{"formula": "orthorhombic Ti3Fe3Ir3InGa2", "sg": "Imm2", "xc": "HSE06", "energy of mixing from TiFeIrGa and TiFeIrIn in the F-43m structure [meV/atom]": 10.67}